Simulation summary

Q: What does LAK on r2SCAN geometries give for an O atom (bonded to 2 In and 2 Zn; 2.71 Å from the defect) at an O vacancy holding one H (charge -1; as H on metal; the missing O was bonded to 1 In and 3 Zn; nearest metals Zn at 1.5 Å, Zn at 2.0 Å, Zn at 2.1 Å, In at 2.1 Å and In at 3.5 Å) in a-InZnO (In:Zn = 1:3) (remark: such values missed their lab check; a learned potential made the glass; it may ionize in a larger cell; metals trap two of the electrons, and in HSE06 such forms are almost never as stable as charge +1)?
A: The quadrupole coupling C_Q of ¹⁷O is -1.47 MHz.

Task: estimate the HSE06 on r2SCAN geometries result for an O atom (bonded to 1 Ga and 2 Zn; 3.77 Å from the defect) at an O vacancy (charge 0; the missing O was bonded to 3 In; nearest metals In at 1.7 Å, In at 1.9 Å, In at 2.0 Å, Zn at 3.1 Å and Zn at 3.4 Å) in low-density non-crystalline InGaZnO4 (mass density 4.75 g/cm³) (remark: such values missed their lab check; a learned potential made the glass; the sign means little, as η is near 1).
Answer: quadrupole coupling C_Q of ¹⁷O 4.64 MHz

Task: estimate the DFT (r2SCAN) result for an O atom (bonded to 1 In and 2 Ga; to 2 In and 2 Ga without the defect; 2.65 Å from the defect) at an O vacancy holding one H (charge -1; as H on metal; the missing O was bonded to 4 Ga; nearest metals Ga at 1.7 Å, Ga at 2.0 Å, Ga at 2.2 Å, Ga at 2.2 Å and Ga at 3.3 Å) in amorphous In-Ga oxide (In:Ga = 1:2) (remark: such values missed their lab check; a learned potential made the glass; it may ionize in a larger cell; metals trap two of the electrons, and in HSE06 such forms are almost never as stable as charge +1).
Answer: quadrupole coupling C_Q of ¹⁷O 5.44 MHz and field-gradient asymmetry η 0.48

Q: What does HSE06 on r2SCAN geometries give for an O atom (bonded to 2 Ga and 1 Zn; 2.66 Å from the defect) at an O vacancy (charge 0; the missing O was bonded to 1 Ga and 3 Zn; nearest metals Ga at 1.4 Å, Zn at 1.7 Å, Zn at 2.0 Å, Zn at 2.2 Å and In at 2.9 Å) in amorphous In-Ga-Zn oxide (In:Ga:Zn = 1:1:2) (remark: such values missed their lab check; a learned potential made the glass)?
A: The quadrupole coupling C_Q of ¹⁷O is 5.78 MHz.

Task: estimate the HSE06 on r2SCAN geometries result for an O atom (bonded to 1 Ga and 3 Zn; 3.01 Å from the defect) at an O vacancy holding one H (charge -1; as H on metal; the missing O was bonded to 1 In, 1 Ga and 1 Zn; nearest metals Zn at 1.5 Å, Ga at 1.6 Å, In at 2.4 Å, Ga at 3.1 Å and Zn at 3.3 Å) in In-Ga-Zn oxide (amorphous, 1:3:2 metal atomic ratio) (remark: such values missed their lab check; a learned potential made the glass; the structure isn't a minimum in HSE06; metals trap two of the electrons, and in HSE06 such forms are almost never as stable as charge +1).
Answer: quadrupole coupling C_Q of ¹⁷O -3.61 MHz

Q: What does HSE06 on r2SCAN geometries give for an O atom (bonded to 2 In and 1 Zn; 3.13 Å from the defect) at interstitial H (charge -1; as H on metal; nearest metals Zn at 1.6 Å, Zn at 1.7 Å, In at 2.7 Å, In at 3.4 Å and Ga at 3.6 Å) in In-Ga-Zn oxide (amorphous, 5:1:6 metal atomic ratio) (remark: such values missed their lab check; a learned potential made the glass; usually not the lowest form at this charge; includes a lasting rearrangement of the glass)?
A: The quadrupole coupling C_Q of ¹⁷O is 4.33 MHz.

Q: What does LAK on r2SCAN geometries give for an O atom (bonded to 3 In at 2.07 to 2.25 Å) in In-Ga-Zn oxide (amorphous, 3:1:1 metal atomic ratio) (sample 4, generated by quenching, no defect introduced) (remark: such values missed their lab check; a learned potential made the glass)?
A: The quadrupole coupling C_Q of ¹⁷O is 4.53 MHz.

Q: What does r2SCAN with semicore states give for an O atom (bonded to 2 Ga and 1 Zn at 1.85 to 1.99 Å) in In-Ga-Zn oxide (amorphous, 4:1:1 metal atomic ratio) (sample 1, generated by quenching, no defect introduced) (remark: such values missed their lab check; a learned potential made the glass)?
A: The quadrupole coupling C_Q of ¹⁷O is 5.48 MHz.

Q: What does r2SCAN with semicore states give for an O atom (bonded to 2 In and 1 Ga at 1.84 to 2.18 Å) in amorphous In-Ga-Zn oxide (In:Ga:Zn = 3:1:2) (defect-free, quenched sample 2) (remark: such values missed their lab check; a learned potential made the glass)?
A: The quadrupole coupling C_Q of ¹⁷O is 4.49 MHz.

Q: What does HSE06 on r2SCAN geometries give for an O atom (bonded to 2 In, 1 Ga and 1 Zn; 2.63 Å from the defect) at an O vacancy (charge +2; the missing O was bonded to 2 In and 2 Ga; nearest metals In at 2.2 Å, In at 2.5 Å, Ga at 2.5 Å, Ga at 2.6 Å and In at 3.0 Å) in In-Ga-Zn oxide (amorphous, 2:1:1 metal atomic ratio) (remark: such values missed their lab check; a learned potential made the glass; includes a lasting rearrangement of the glass)?
A: The quadrupole coupling C_Q of ¹⁷O is -3.71 MHz.

Q: What does LAK on r2SCAN geometries give for an O atom (bonded to 3 In; 3.97 Å from the defect) at interstitial H (charge +1; as a hydroxyl; nearest metals Ga at 2.4 Å, In at 2.4 Å, Ga at 2.6 Å, Ga at 2.6 Å and In at 2.8 Å) in a-InGaO (In:Ga = 2:1) (remark: such values missed their lab check; a learned potential made the glass; includes a lasting rearrangement of the glass)?
A: The quadrupole coupling C_Q of ¹⁷O is -3.45 MHz.

Q: What does LAK on r2SCAN geometries give for an O atom (bonded to 1 In, 2 Ga and 1 Zn; 3.38 Å from the defect) at an O vacancy holding one H (charge -1; as H on metal; the missing O was bonded to 1 In and 2 Ga; nearest metals Ga at 1.9 Å, In at 2.5 Å, Ga at 2.7 Å, In at 3.0 Å and In at 3.6 Å) in In-Ga-Zn oxide (amorphous, 1:2:1 metal atomic ratio) (remark: such values missed their lab check; a learned potential made the glass; metals trap two of the electrons, and in HSE06 such forms are almost never as stable as charge +1; includes a lasting rearrangement of the glass)?
A: The quadrupole coupling C_Q of ¹⁷O is 1.13 MHz.

Q: What does LAK on r2SCAN geometries give for an O atom (bonded to 3 Ga; 2.39 Å from the defect) at interstitial H (charge -1; as H on metal; nearest metals Ga at 1.6 Å, Ga at 1.9 Å, Ga at 2.8 Å, Ga at 2.9 Å and Ga at 2.9 Å) in amorphous Ga2O3 (remark: such values missed their lab check; a learned potential made the glass; usually not the lowest form at this charge)?
A: The quadrupole coupling C_Q of ¹⁷O is 5.45 MHz.

Task: estimate the LAK on r2SCAN geometries result for an O atom (bonded to 4 In; 3.84 Å from the defect) at an O vacancy (charge +2; the missing O was bonded to 4 In; nearest metals In at 2.3 Å, In at 2.5 Å, In at 2.6 Å, In at 2.7 Å and Zn at 3.2 Å) in a-InZnO (In:Zn = 5:1) (remark: such values missed their lab check; a learned potential made the glass).
Answer: quadrupole coupling C_Q of ¹⁷O -2.99 MHz

Task: estimate the HSE06 on r2SCAN geometries result for an O atom (bonded to 1 In, 1 Ga and 1 Zn at 1.83 to 2.11 Å) in amorphous In-Ga-Zn oxide (In:Ga:Zn = 1:4:1) (defect-free, quenched sample 1) (remark: such values missed their lab check; a learned potential made the glass).
Answer: quadrupole coupling C_Q of ¹⁷O 5.35 MHz

Task: estimate the HSE06 on r2SCAN geometries result for an O atom (bonded to 2 Ga and 1 Zn; 2.78 Å from the defect) at interstitial H (charge -1; as H on metal; nearest metals Ga at 1.5 Å, Ga at 2.0 Å, Ga at 3.2 Å, Zn at 3.3 Å and Ga at 3.6 Å) in a-GaZnO (Ga:Zn = 5:1) (remark: such values missed their lab check; a learned potential made the glass; usually not the lowest form at this charge; includes a lasting rearrangement of the glass).
Answer: quadrupole coupling C_Q of ¹⁷O 5.06 MHz

Task: estimate the DFT (r2SCAN) result for an O atom (bonded to 3 In; 3.92 Å from the defect) at interstitial H (charge -1; as H on metal; nearest metals In at 1.7 Å, In at 2.2 Å, Zn at 2.3 Å, Zn at 3.4 Å and In at 3.5 Å) in amorphous In-Ga-Zn oxide (In:Ga:Zn = 10:1:1) (remark: such values missed their lab check; a learned potential made the glass; usually not the lowest form at this charge; includes a lasting rearrangement of the glass).
Answer: quadrupole coupling C_Q of ¹⁷O 4.63 MHz and field-gradient asymmetry η 0.31

Task: estimate the HSE06 on r2SCAN geometries result for an O atom (bonded to 1 Ga and 3 Zn at 1.87 to 2.43 Å) in In-Ga-Zn oxide (amorphous, 1:3:6 metal atomic ratio) (sample 3, generated by quenching, no defect introduced) (remark: such values missed their lab check; a learned potential made the glass).
Answer: quadrupole coupling C_Q of ¹⁷O 3.62 MHz

Q: What does HSE06 on r2SCAN geometries give for an O atom (bonded to 2 Ga and 2 Zn at 1.90 to 2.05 Å) in In-Ga-Zn oxide (amorphous, 3:2:1 metal atomic ratio) (sample 2, generated by quenching, no defect introduced) (remark: such values missed their lab check; a learned potential made the glass)?
A: The quadrupole coupling C_Q of ¹⁷O is 2.61 MHz.

Task: estimate the HSE06 on r2SCAN geometries result for an O atom (bonded to 1 Ga and 3 Zn; 2.95 Å from the defect) at interstitial H (charge +1; as a hydroxyl; nearest metals Ga at 2.4 Å, In at 2.4 Å, Zn at 2.5 Å, Ga at 2.6 Å and Ga at 2.9 Å) in In-Ga-Zn oxide (amorphous, 2:3:1 metal atomic ratio) (remark: such values missed their lab check; a learned potential made the glass).
Answer: quadrupole coupling C_Q of ¹⁷O -2.24 MHz

Task: estimate the HSE06 on r2SCAN geometries result for an O atom (bonded to 2 In and 2 Zn; 3.21 Å from the defect) at an O vacancy holding one H (charge -1; as H on metal; the missing O was bonded to 3 In and 1 Zn; nearest metals In at 1.9 Å, Zn at 2.3 Å, In at 2.3 Å, In at 2.5 Å and In at 3.7 Å) in In-Ga-Zn oxide (amorphous, 5:1:3 metal atomic ratio) (remark: such values missed their lab check; a learned potential made the glass; it may ionize in a larger cell; metals trap two of the electrons, and in HSE06 such forms are almost never as stable as charge +1).
Answer: quadrupole coupling C_Q of ¹⁷O 2.57 MHz

Task: estimate the HSE06 on r2SCAN geometries result for an O atom (bonded to 3 In and 1 Ga at 1.92 to 2.27 Å) in amorphous In-Ga-Zn oxide (In:Ga:Zn = 4:2:3) (defect-free, quenched sample 3) (remark: such values missed their lab check; a learned potential made the glass).
Answer: quadrupole coupling C_Q of ¹⁷O -2.06 MHz

Task: estimate the HSE06 on r2SCAN geometries result for an O atom (bonded to 1 In, 1 Ga and 1 Zn; 2.50 Å from the defect) at interstitial H (charge +1; as a hydroxyl; nearest metals Ga at 2.4 Å, Zn at 2.5 Å, Ga at 2.5 Å, Ga at 2.8 Å and In at 2.9 Å) in In-Ga-Zn oxide (amorphous, 2:2:1 metal atomic ratio) (remark: such values missed their lab check; a learned potential made the glass; includes a lasting rearrangement of the glass).
Answer: quadrupole coupling C_Q of ¹⁷O 4.72 MHz